First-principles data

At the RPBE on rescaled r2SCAN geometries level, a free-standing 1.1 nm thick (100) film of cobalt monosilicide (CoSi) in P2₁3, no. 198 (20 atomic layers, both faces Co/Si-terminated and cut 0.87 Å above the next Co/Si layer, with 5.2 F atoms/nm² adsorbed in an ordered layer on the top face) (remark: functionals differ widely on its moments) shows a largest atomic magnetic moment of 0.27 μB, a lowest atomic magnetic moment (negative if opposed to the largest) of -0.07 μB and a net sum of the atomic magnetic moments (per 21-atom cell) of 0.38 μB.
At the RPBE on rescaled r2SCAN geometries level, a free-standing 0.66 nm thick (111) film of Rh in Fm-3m (3 atomic layers, with 8 H atoms/nm² adsorbed in an ordered layer on the top face) (remark: functionals differ widely on its moments) shows a largest atomic magnetic moment of 0.00 μB.
According to r2SCAN on rescaled PBEsol geometries, a free-standing 1.39 nm thick (0001) film of Co in P63/mmc (7 atomic layers) has a largest atomic magnetic moment of 1.89 μB, a lowest atomic magnetic moment (negative if opposed to the largest) of 1.81 μB and a net sum of the atomic magnetic moments (per 7-atom cell) of 12.85 μB.
At the DFT (r2SCAN) level, a free-standing 1.24 nm diameter [0001] nanowire of Os in P63/mmc (37 atoms per repeat) (remark: magnetic here, unlike the bulk, perhaps spuriously; functionals differ widely on its moments) shows a largest atomic magnetic moment of 0.80 μB, a lowest atomic magnetic moment (negative if opposed to the largest) of -0.67 μB and a net sum of the atomic magnetic moments (per 37-atom cell) of 1.81 μB.
At the DFT (PBEsol) level, a free-standing 0.66 nm diameter [110] nanowire of cobalt aluminide (CoAl) in Pm3̄m, no. 221 (12 atoms per repeat, as Al6Co6) shows a largest atomic magnetic moment of 1.31 μB, a lowest atomic magnetic moment (negative if opposed to the largest) of -0.03 μB and a net sum of the atomic magnetic moments (per 12-atom cell) of 4.95 μB.
According to PBEsol on rescaled r2SCAN geometries, a free-standing 1.9 nm thick (110) film of ruthenium aluminide (RuAl) in Pm3̄m, no. 221 (9 atomic layers, with 7.9 O atoms/nm² adsorbed in an ordered layer on the top face) (remark: functionals differ widely on its moments) has a largest atomic magnetic moment of 0.00 μB.
At the RPBE on rescaled r2SCAN geometries level, a free-standing 0.68 nm thick (110) film of iridium (Ir) in Fm3̄m, no. 225 (5 atomic layers, with 9.5 H atoms/nm² adsorbed in an ordered layer on the top face) (remark: functionals differ widely on its moments) shows a largest atomic magnetic moment of 0.00 μB.